LiLa2TaO6 [P21/c] was studied in GGA-PBE, where its electron effective mass equals 2.16 m_0.
dimagnesium silicate [P-3m1] was studied in PBE+D3(BJ), where its electron effective mass equals 0.40 m_0.
Within GGA-PBEsol, silver indium molybdate [I-4] is found to have an electron effective mass of 0.96 m_0.
HfSi2O6 [C222] was studied in GGA-PBE, where its electron effective mass equals 0.58 m_0.
Mg2GeSiO6 [R3] (+1% biaxial strain in the (0001) plane, other dimensions held) was studied in GGA-PBE, where its electron effective mass equals 0.39 m_0.
Within PBE+D3(BJ), CdHgCl2Br2 [P2_1/m] (+1.6% uniaxial strain along [010], other dimensions held) is found to have an electron effective mass of 0.35 m_0.
Within GGA-PBEsol, Cd2HgS2Se [Imm2] (remark: doubtful: the gap is so narrow that the bands may be inverted) is found to have an electron effective mass of 0.03 m_0.
Within GGA-PBEsol, CdZn2SeTe2 [Cm] (+2.4% biaxial strain in the (010) plane, other dimensions held) is found to have an electron effective mass of 0.06 m_0.
Within GGA-PBE, In2GaAlN4 [Cm] (+0.75% uniaxial strain along [100]) is found to have an electron effective mass of 0.10 m_0.
Within DFT-LDA, wurtzite carborundum is found to have an electron effective mass of 0.35 m_0. As measured, SiC (phase not stated) has an electron mass of 0.6 m_e.
Within PBE+D3(BJ), perovskite strontium tin oxide [Pnma] is found to have an electron effective mass of 0.37 m_0.
Ta3VO10 [Pm] was studied in AM05 (remark: doubtful), where its electron effective mass equals 2.92 m_0.